First-principles data

Ni₅O₈ (#166)
functional: Meep, on r2SCAN+U with the gap of HSE06
extinction ratio of the wire grid at 365 nm: 25.8 dB
WGP transmission T (λ = 365 nm): 66 %

B2 PdCu (#221)
functional: DFT (r2SCAN)
net magnetization: 0.00 μB/atom

B20 CoSi (P213), (210) surface, no spin
functional: DFT (r2SCAN)
surface energy per unit area: 2.25 J m⁻²

Ti8NbGa2SbH3 (P4/mmm)
functional: a learned potential, on a structure that the potential relaxed and DFT didn't
mean atomic volume of the structure optimised with a machine-learned potential and not with DFT: 13.60 Å^3/atom
MLIP formation energy (MLIP-relaxed structure, no DFT relaxation): -0.397 eV atom⁻¹
MLP-predicted formation energy with respect to competing phases for a structure relaxed by the MLP only, without DFT: 42 meV atom⁻¹

Cu₃In (#139), start: r²SCAN
functional: G0W0@r2SCAN
excited-electron lifetime at 2 eV from one-shot GW: 21.0 fs
inelastic mean free path (IMFP) of 2 eV electrons from G₀W₀: 23.2 nm
hot-hole lifetime at 2 eV (G0W0): 25.2 fs
inelastic scattering length of holes at 2 eV in the G0W0 approximation: 7.5 nm
inelastic mean free path (IMFP) of 5 eV electrons from G₀W₀: 5.3 nm

Bi₂Ge₃Te₆ (#166)
functional: derived from perturbation theory for the dielectric response (r2SCAN)
refractive index for light polarised along the slowest principal axis: 6.64
⟨Z*⟩(Ge): 7.42 e

BeGeN₂ (110) surface (#122)
functional: r2SCAN+rVV10
ionization energy: 6.22 eV

Ca₂ScNbO₆ (#14)
functional: r2SCAN, of the electrons alone, at long wavelengths
refractive index anisotropy (Δn): 0.021
refractive index: 2.129